GGA-PBEsol gives ordered Ta0.5Nb0.5N in Pmm2 a cell volume per atom of 11 Å³ per atom. r2SCAN meta-GGA predicts that SnGePb6 in P-42m (+0.75% biaxial strain in the (001) plane) has a cell volume per atom of 39 Å³ per atom. GGA-PBEsol gives SiGe2C in R3m a crystal density of 5.000 g/cc, an average nearest-neighbor distance of 2.103 Å, a cell length a of 3.360 Å and an average of the 3 shortest interatomic distances from the Si site of 2.002 Å. GGA-PBEsol predicts that Ga6N5P in Cm (+1.5% [010] uniaxial strain) has a longest P–X distance (X = first-shell neighbor) of 2.264 Å and an average strain perpendicular to the loading direction of -0.360 %. PBE+U gives Ag2FeAs2O7 in Imma a formation energy per atom of -1.3 eV/atom. SCAN gives Si2CGe in P-4m2 (+2% biaxial strain in (001), no Poisson relaxation) a calculated electronic band gap of 0.0 eV. GGA-PBE predicts that a sheet of PdTaNbS6 (+1.5% uniaxial strain along a shortest lattice vector) has a density of states N(E) averaged over approximately EF ± 0.2 eV of 0.134 states/eV per atom, an E_strained − E_unstrained of 2.121 meV/atom and a σ2D (uniaxial, tensile positive) of 1.471 N/m. MACE-MPA-0 (machine-learned potential) predicts that Sr2TiIrO6 in P4/mcc has a frequency of the highest optical mode at Γ in the computed cell of 744.6 cm-1 and a relative energy vs. I4/m ordering of 15.82 meV/atom. GGA-PBE predicts that ordered Mg0.5Zn0.5Al2O4 in F-43m has a me* of 0.35 m0. r2SCAN meta-GGA gives CuPt-ordered In0.5Ga0.5As a cell volume per atom of 26 Å³ per atom. GGA-PBE predicts that MnNiGaSn in F-43m has a density of states N(E) averaged over approximately EF ± 0.2 eV of 0.488 states/eV per atom, a Fermi velocity averaged over the Fermi surface of 4.084 10⁵ m/s, an electron spin polarization in an energy window around EF of -13.56 % and a maximum site-projected spin moment of 3.449 Bohr magnetons. PET-MAD-S 1.6 (machine-learned potential) predicts that In4NPSb2 in R3m has a cell volume per atom of 27 Å³ per atom. GGA-PBE predicts that a free-standing 2D crystal of GaSe (εyy = +3%, other strain components zero, y in-plane and ⊥ shortest lattice vector) (remark: without LO-TO splitting) has an ω_max(Γ) of 288 cm-1. GFN1-xTB (tight binding) predicts that ordered In0.5Ga0.25Al0.25N in Ama2 has a relative energy vs. I-4 ordering of 24.34 meV/atom. AM05 predicts that Ba3SrTa2O9 in P-3m1 (+2% biaxial strain in the (11-20) plane) has an E_strained − E_unstrained of 6.639 meV/atom and a direction-averaged in-plane stress σip (positive for tension) of 3.237 GPa. CHGNet 0.3.0 (machine-learned potential) predicts that chalcopyrite MgSiN2 in I-42d has a cell volume per atom of 11 Å³ per atom.